According to r2SCAN meta-GGA, C2Ru2Sr (space group Fddd, No. 70) has a net moment of 0.00 μB per atom.

At the r2SCAN+rVV10 level, the (0001) BrClHf surface (space group P-3m1, No. 164) shows a semilocal ionisation energy of 3.85 eV and a semilocal electron affinity of 2.94 eV.

According to r2SCAN meta-GGA, Li2TiN2 (space group P-3m1) has a density of 3.41 g/cm³ and a cohesive energy of 4.71 eV/atom.

According to a learned potential, which relaxed it where DFT didn't, Zr3AuO (space group P4/nmm) has a volume, as a learned potential alone relaxes it of 17.07 Å³ per atom, a formation energy, as a learned potential alone relaxes it of -1.367 eV per atom and an energy above rivals, as a learned potential alone relaxes it of 96 meV per atom.

At the DD-r2SCANH with spin-orbit coupling level, BrCsF (space group I4/mmm, No. 139) shows a computed band gap of 5.60 eV.

According to VASP (RPBE), Pt3Al/Co/Ru(0001), 200 °C has a lowest exchange energy with the second layer of -0.01 eV, a M-CO stretch of atop CO of 431 cm⁻¹, a C-O stretch of atop CO of 2059 cm⁻¹, a desorption temperature of 183 K and a CO coverage of 0.00 ML.

According to VASP (PBEsol), Si doped with Ga at 1×10¹⁷ cm⁻³ under +0.45% strain (remark: the next with an even envelope) has a splitting to the next level of 30.3 meV.

According to r2SCAN meta-GGA, the (0001) Hf4NS surface (space group P-6m2, No. 187) (another cut) has a surface energy of 1.44 J/m².

At the VASP (PBE+U) level, Na–O in AlN shows a level above the valence edge of 1.612 eV, a barrier to hole capture of 0.665 eV, a DLTS peak temperature of 809 K and a radiative electron capture coefficient of 0.178 10⁻¹³ cm³/s.

According to RPBE, the (101) Ge2NpRh2 surface (space group I4/mmm, No. 139) has an adsorption energy of H by RPBE of -0.47 eV, an adsorption energy of CO by RPBE of -1.49 eV and an adsorption energy of H less that of CO by RPBE of 1.01 eV.

According to HSE06+D3, Al2Cu2S3Se (space group Cmm2, No. 35) has a computed band gap of 2.50 eV.

According to VASP (RPBE), Os(0001) at −1.5% strain, 75 °C, 100 Pa has a lowest exchange energy with the second layer of 0.00 eV, a barrier of O + H of 1.44 eV, a barrier of OH + H of 0.91 eV and a log10 of the cleaning time in seconds of 7.78.

At the rev-vdW-DF2 level, HgI2-type Cl2Zn shows a density of 3.12 g/cm³ and an energy above competing phases of -667 meV/atom. Measurements on it find a density of 3.09 g/cm³ (β, calculated from lattice parameters).

At the r2SCAN meta-GGA level, LaNi (space group Pm-3m, No. 221) shows a volume of 22.0 Å³ per atom.

At the r2SCAN meta-GGA level, AlGaS3 (space group Cc, No. 9) shows a volume of 21.9 Å³ per atom.

At the VASP (PBEsol with hybrid band edges) level, GaSb containing 10^19.5 Be atoms/cm³, grown at 700 °C and anion richness 0.4 (0 = anion-poor, 1 = anion-rich) shows a log10 of the holes per cm³ of 19.50, a log10 of the compensating charge per cm³ of 16.32 and a supersaturation of -0.159 eV.

According to VASP (PBE+U), the barium defect in GaN has a level above the valence edge of 1.216 eV, a barrier to hole capture of 0.321 eV, a log10 of the hole capture coefficient of -9.07 cm³/s and a radiative electron capture coefficient of 0.0803 10⁻¹³ cm³/s.

At the r2SCAN meta-GGA level, Gd4K6O9 (space group P2/m, No. 10) shows a largest atomic moment of 6.86 μB, a magnetisation of 0.00 T and a lead of parallel spins over the best other order of -4 meV per magnetic atom.

According to r2SCAN meta-GGA, GeLaRh (space group P213, No. 198) has an energy of formation of -0.96 eV per atom.

According to r2SCAN+rVV10, F6SbTl (space group R-3, No. 148) has a net moment of 0.00 μB per atom.

According to HSE06 hybrid DFT, CuScSe2 (space group P3m1, No. 156) has a computed band gap of 1.57 eV.

At the VASP (PBE) level, GaP with a dopant density of 1 × 10¹⁶ cm⁻³ over a thickness of 1.8 µm shows a breakdown voltage of 64.1 V, an electrons' ionisation threshold of 2.74 eV and an electrons' drift velocity at breakdown of 0.714 10⁷ cm/s.

At the r2SCAN meta-GGA level, cubic Laves phase LaMg2 shows a net moment of 0.00 μB per atom.

According to r2SCAN+rVV10, ClCrO (space group Pmmn, No. 59) has a density of 3.64 g/cm³ and a cohesive energy of 4.70 eV/atom. Measurements on it find a density of 3.5 g/cm³.

At the DFT (PBE) level, Bi3CsLa6 (space group I4/mmm, No. 139) shows an energy of formation of -0.62 eV per atom.

According to r2SCAN meta-GGA, RbAgH2 (space group I-42d) has a computed band gap of 2.83 eV.

At the HSE (25% exact exchange, 33% in cubic BN) defect energies in mass action level, diamond (C), doped with 10^19.65 cm⁻³ B, grown at 1700 °C shows a log10 of the holes per cm³ of 18.11, a log10 of the solubility per cm³ of 19.82 and a supersaturation of -0.126 eV.

According to HSE06+D3, OTl2 (space group R-3m, No. 166) has a computed band gap of 0.90 eV.

According to Quantum ESPRESSO (PBE, charged gate), H|Ge1Si1|F with 6×10¹² holes per cm² has a Stark shift of the gap of 16 meV.

At the VASP (PBEsol with hybrid band edges) level, GaSb doped to 10^19.15 cm⁻³ with zinc, grown at 500 °C in 10^−1 bar of hydrogen with the anion chemical potential a fraction 0.7 of the way from the anion-poor to the anion-rich limit, and subsequently annealed at 400 °C (remark: in holes, at the solubility limit) shows a log10 of the doping limit per cm³ of 20.20.

According to r2SCAN+U, scaled to measurement, CaZr(BO3)2 (space group R-3) has an energy of Mn²⁺'s emission from r2SCAN+U of 2.25 eV.

At the r2SCAN meta-GGA level, CsPb2Pd2 (space group I4/mmm, No. 139) shows a computed band gap of 0.00 eV.